We ran ωB97M-V/C-PCM//B3LYP-D4 on the aqueous oxidation of the Ge-Si bond of Ge(GeH3)(SiH3)(OH)-SiH3 (a cluster model of SiGe) by HO2⁻ (3 further explicit waters, etchant at 1 mol/L, multistep oxidation) (remark: this method missed its lab check; the change with temperature is unreliable; ωB97M-V's barriers for Ge and SiGe are far above those from measured etch rates) and found that its log10 of the Eyring rate per bond in s⁻¹ (80 °C, 1 mol/L of etchant) is 6.2.
We ran LC-ωPBE-D3(BJ)/SMD//B3LYP-D4 on the Si–C bond-breaking reaction between H2O and the organosilicate low-k model compound Si(OH)₂F-CH₃ in the aqueous phase (adduct-free direct route in pure H₂O, 3 explicit waters in addition to the reactants) (remark: this method missed its lab check; the change with temperature is unreliable) and found that its log10 of the Eyring rate per bond in s⁻¹ (80 °C, in pure water) is -15.9 and its log10 of the Eyring rate per bond in s⁻¹ (160 °C, in pure water) is -12.4.
When HF-induced splitting of MoO₂(OH)-OMoO₂OH (MoO₃ model cluster) at its Mo–O bond with H₃O⁺ as co-reactant under aqueous conditions (via initial addition of the incoming ligand to the metal, 1 M etchant as a preformed complex, 3 added explicit waters) is calculated with r²SCAN-D4/SMD//B3LYP-D4 (remark: this method missed its lab check; the change with temperature is unreliable; rough, as its top isn't a saddle; B3LYP-D4 and ωB97M-V disagree, so the saddle may be misplaced; the metal has fewer neighbors than in many solids, so may react far more easily than its film; the metal may hold too few waters; ωB97M-V's barriers on metals are below measured ones; forms with a further bridge, which can be much lower, were left out), the log10 of the Eyring rate per bond in s⁻¹ (80 °C, 1 mol/L of preassociated etchant) is 6.9.
We ran ωB97M-V/C-PCM//B3LYP-D4 on Si nitride Si-N bond cleavage by H₃PO₄ + H₃O⁺ (Si(NHSiH₃)₂F-NHSiH₃ cluster, water as solvent) (1 M pre-complexed etchant, +3 explicit H2O, associative route) (remark: this method missed its lab check; the change with temperature is unreliable; ωB97M-V's Si-N barriers are far below those from measured etch rates) and found that its log10 of the Eyring rate per bond in s⁻¹ (80 °C, 1 mol/L of preassociated etchant) is 7.5 and its log10 of the Eyring rate per bond in s⁻¹ (160 °C, 1 mol/L of preassociated etchant) is 6.8.
When Si–O bond cleavage in SiH(OH)₂–OSiH₃ (HSQ cluster model) by H2O in aqueous solution (neat H₂O, associative path, 3 added explicit H₂O) is calculated with ωB97M-V/C-PCM//B3LYP-D4 (remark: this method missed its lab check; the change with temperature is unreliable), the log10 of the Eyring rate per bond in s⁻¹ (80 °C, in pure water) is -1.9 and the log10 of the Eyring rate per bond in s⁻¹ (160 °C, in pure water) is -0.9.
We ran LC-ωPBE-D3(BJ)/SMD//B3LYP-D4 on aqueous-phase scission of the silicon–germanium bond in SiH₃-GeH₃ (a molecular model for SiGe) by the F⁻ ion (3 additional explicit water molecules, 1 M etchant, associative mechanism) (remark: this method missed its lab check; the change with temperature is unreliable; ωB97M-V's barriers for Ge and SiGe are far above those from measured etch rates) and found that its log10 of the Eyring rate per bond in s⁻¹ (80 °C, 1 mol/L of etchant) is -1.8.
We ran r²SCAN-D4/SMD//B3LYP-D4 on the aqueous cleavage of the Si-O bond of Si(OSiH3)F2-OSiH3 (a cluster model of SiO2) by water (helped by F⁻) (3 further explicit waters, etchant at 1 mol/L, associative path) (remark: this method missed its lab check; the change with temperature is unreliable) and found that its log10 of the Eyring rate per bond in s⁻¹ (80 °C, 1 mol/L of etchant) is 5.4.
When the aqueous cleavage of the Si-O bond of Si(OSi(OH)3)2(OH)-OSi(OH)3 (a cluster model of SiO2) by F⁻ (3 further explicit waters, etchant at 1 mol/L, associative path) is calculated with r²SCAN-D4/SMD//B3LYP-D4 (remark: this method missed its lab check; the change with temperature is unreliable), the log10 of the Eyring rate per bond in s⁻¹ (80 °C, 1 mol/L of etchant) is 3.5.